[DFT (PBEsol)] diffusion of the O vacancy along the (01-12) twin boundary in corundum Al2O3, charge 0 (remark: not checked against measurements; not relaxed in its magnetic state): segregation energy relative to the same defect in bulk Al2O3 (negative = favourable) = -0.12 eV
[r2SCAN+rVV10] amorphous SiCN:H with a hydrogen content of 39 at.% (simulation cell Si36N22C28H54), one NH3 molecule, at one cell's lowest site, centred 2 Å from the nearest atom of the undisturbed glass, closest contact N to H 1.91 Å, at rest (remark: the glass is a bond-switching model): maximum guest harmonic frequency in the frozen-host approximation = 3550 1/cm, harmonic vibrational frequency of the guest's 2nd highest mode with the glass atoms frozen = 3490 1/cm, ω_harm of the guest (3rd highest mode, fixed host) = 3390 1/cm, 4th highest harmonic vibrational wavenumber of the guest in the rigid glass = 1660 1/cm, 5th highest harmonic vibrational wavenumber of the guest in the rigid glass = 1620 1/cm, 6th highest harmonic vibrational wavenumber of the guest in the rigid glass = 1060 1/cm
[HSE06 hybrid DFT] H interstitial at the SiO2/Si0.75Ge0.25(110) interface (Si0.75Ge0.25 strained to Si), 5.2 Å into the amorphous SiO2 from interface 2, bonded to 1 O at charge +1, bonded to 1 Si at charge -1 (remark: one site in one model; this method missed its lab check): Fermi contact coupling of 1H at the atom carrying the most spin, charge state 0 = 1460.6 MHz
[HSE06-D3(BJ)//r2SCAN+rVV10] H-capped silicon (100)-(2×1) surface, one H on each atom of the dimers, bis(cyclopentadienyl)ruthenium adsorbed, 1.18 nm² cell (remark: not checked against measurements): ΔE_ads for the molecularly adsorbed state (negative = stable) = -0.68 eV
[transition-state theory on rev-vdW-DF2//r2SCAN+rVV10] bare Ru(0001), reaction RuO4 → RuO3* + O* at a full inhibitor layer of 3-hexyne (bound by hexyne → C6H9* + ½ H2; 3.2 per nm²), 1.57 nm² cell, gas at 10 Pa (remark: not checked against measurements; from a constrained structure, not a true saddle; its electronic state is in doubt; the adsorbed precursor is ionized, so this holds only at about one per cell; the top may be a constrained point on the way into the layer; with estimated vibrations): log10 of the net turnover frequency in s⁻¹ at 150 °C, neglecting competing reactions = 4.3, log10 of the net turnover frequency in s⁻¹ at 250 °C, neglecting competing reactions = 4.2, log10 of the net turnover frequency in s⁻¹ at 350 °C, neglecting competing reactions = 4.0
[rev-vdW-DF2] gaseous Zn(C12H27N2Si)(Et) (C12H27N2Si has SMILES CC(C)(C)[N-][Si](C)(C)CN1CCCCC1), from the crystal with space group P-1, 2 formula units per primitive cell: dipole moment μ = 2.61 D, average length of the Zn–N bonds = 2.083 angstrom, average length of the Zn–C bonds = 1.962 angstrom
[HSE06 ΔSCF on r2SCAN+rVV10 geometries] pristine monoclinic ZrO2(-111), Cl atom (bonded to 2 Zr of the surface) of reacted SiCl4 (split into Cl3Si (on O and Zr) and Cl (on Zr)), coverage 0.75 per nm² (remark: not checked against measurements; other products may be lower): ΔBE(Cl 2p3/2) vs. Cl bonded to Si in SiCl4(g) = -3.44 eV
[ωB97X-D3(BJ)] product complex for the gas-phase abstraction reaction NbBr5 + SiH3 → NbBr4 + SiH3Br, doublet: S − ΣS(free reactants) at 298 K, 1 bar = -131.7 J/(mol K), Σq_Hirshfeld (atoms of reactant 1) = -0.15 e, α minus β electron population on the first reactant's atoms = 0.99
[r2SCAN+rVV10] rutile-type TiO2 with 1 Sn substituted for Ti per 8 formula units, (001) film at +2% biaxial strain, space group P1, the ideal rutile cell's axes a ≤ b (remark: not checked against measurements): unit-cell dimension a = 4.702 angstrom, cell length b = 4.702 angstrom, c-axis length = 2.950 angstrom, volume per f.u. = 32.61 Å3, maximum deviation of the cell angles from 90° = 0.1 degrees
[r2SCAN meta-GGA] amorphous indium gallium zinc oxide with an atomic ratio of In:Ga:Zn = 2:1:2, O atom (bonded to 2 In and 2 Zn; 3.17 Å from the defect) at an O vacancy holding one H (charge +1; as H on metal; the missing O was bonded to 2 In and 2 Zn; nearest metals Zn at 1.8 Å, Zn at 1.9 Å, In at 2.2 Å, In at 2.6 Å and Ga at 3.4 Å) (remark: not checked against measurements; a learned potential made the glass; without the cell's charged background, about 0.2 eV higher per unit of positive charge; with the core hole its sign may differ): O 1s binding energy shift without final-state effects, relative to the O average in the defect-free film = 0.13 eV, initial-state contribution to the O 1s binding energy shift, referenced to the same atom with no defect present = 0.18 eV
[r2SCAN on r2SCAN+rVV10 geometries] amorphous SiO2 (OH/Si = 1/6, modeled as Si36O75H6), reaction Si-OH + HCl → Si-Cl + H2O of one molecule with one Si-OH bond, at one 1.62 Å bond picked as typical, with the attacked Si bonded to 4 O, and the leaving O to 1 H and 1 Si at an angle of 114° to the bond (remark: not checked against measurements; the glass is a bond-switching model): energy of the pre-reaction complex relative to the gas-phase molecule and the bare glass = -0.25 eV
[ωB97M-V/SMD//B3LYP-D4] aqueous cleavage of the Si-N bond of SiF2-NH in the ring SiF2NH(SiH2NH)2 (a cluster model of silicon nitride) by F⁻, 3 further explicit waters, etchant at 1 mol/L, associative path (remark: this method missed its lab check; the change with temperature is unreliable; ωB97M-V's Si-N barriers are far below those from measured etch rates): ΔG‡ at 80 °C (maximum rise in G from the reactants or any prior minimum) = 84.1 kJ/mol, log10 of the reaction rate per bond in 1/s from the Eyring equation at 80 °C with 1 M etchant = 0.4